Simulation summary

[LC-ωPBE] Al4GaInP2As4 in #8, under biaxial strain of +2% in the (100) plane: calculated energy band gap = 6.33 eV
[DFT-PBEsol] yttrium oxyselenide in #139: calculated energy band gap = 2.13 eV
[DFT-r2SCAN] kesterite-type CZTSe, -3% axial strain in the [001] direction: strain energy = 2.893 meV/atom, uniaxial stress (+ tensile, − compressive) = -1.294 GPa
[DFT-r2SCAN] PbBePAs in #24, keeping the BeSnPAs lattice: average nearest-neighbor distance = 2.286 Å, mean Pb-site bond distance (CN = 4) = 2.630 Å
[MEAM (force field)] D022 VNi3 in I4/mmm, +1.5% biaxial strain in the (001) plane, other dimensions held (remark: without LO-TO splitting): highest phonon wavenumber at q = 0 (without LO–TO splitting) = 406 1/cm
[PET-MAD-S 1.6 (machine-learned potential)] AlInPAs in #156: mean phonon thermal conductivity κph at a temperature of 300 K = 35.00 W/(m·K), in-plane (⊥ c) lattice thermal conductivity at 300 K = 37.34 W/(m·K), lattice thermal conductivity κL along c at 300 K = 30.32 W/(m·K), lattice thermal conductivity (κxx + κyy + κzz)/3 at 300 K with one isotope per element = 35.09 W/(m·K)
[DFT-r2SCAN] YAgSe2 in P-421m: V/N = 24.6 Å³ per atom
[r2SCAN+D3(BJ)] BaRaCaSO6 in F-43m: me* = 0.50 m₀
[PET-OMat-S (machine-learned potential)] Hf2PdN in R-3m: V/N = 15.4 Å³ per atom
[DFT-HSE06] CaSn2Bi in P4/mmm: formation energy per atom = -0.35 eV/atom
[DFT-HSE06] NaLiZrSe3 in C2/m, +1.6% biaxial strain in the (001) plane, other dimensions held: lowest optical phonon frequency at Γ (imaginary shown as negative) = 14.17 1/cm
[DSH] AuBiS2 in R-3m: calculated energy band gap = 1.56 eV
[DFT-HSE06] PtZn2 in P-3m1 (remark: without LO-TO splitting): highest phonon wavenumber at q = 0 (without LO–TO splitting) = 199 1/cm
[DFT-HSE06] CuPtSr2 in #160: V/N = 32.7 Å³ per atom
[r2SCAN+D3(BJ)] silicon dioxide in #72, at 6 GPa: lowest optical phonon frequency at Γ (imaginary shown as negative) = 250.3 1/cm
[DFT-HSE06] InNi2PdSb in #156: V/N = 16.3 Å³ per atom